ωB97M-V//ωB97X-D3(BJ) gives the gas-phase oxidative addition IrCl(CO)2 + HCl → IrHCl2(CO)2 (remark: this method missed its lab check on transition metals' reaction enthalpies) a Δ_rG(200 °C, 1 bar) of -29.7 kJ mol⁻¹, a Δ_rG(300 °C, 1 bar) of -15.0 kJ mol⁻¹ and a Δ_rG(400 °C, 1 bar) of -0.5 kJ mol⁻¹.